First-principles data

CaAg4P2 [Cmmm] by PET-MAD-S 1.6 (machine-learned potential) -> volume 18.5 A^3/atom
PtNiCu2 [I4/mmm] by vdW-DF2 -> volume 14.0 A^3/atom
half-Heusler ZrCoAs, +1.2% biaxial strain in the (001) plane by SCAN0 -> volume 16.0 A^3/atom
TiTa4 [R-3m] by PET-OMAD-S (machine-learned potential) -> volume 17.4 A^3/atom
In5N2As2Sb [R3m] by PET-OMAD-S (machine-learned potential) -> volume 23.7 A^3/atom
LiY2AuO2Te2 [P-4m2], +1.6% uniaxial strain along [100] by r2SCAN -> volume 19.9 A^3/atom
TaTiGe2Si2 [C2/m] by HSE06 -> volume 15.2 A^3/atom
Pd7Sn [Fm-3m] by r2SCAN+SOC -> volume 15.5 A^3/atom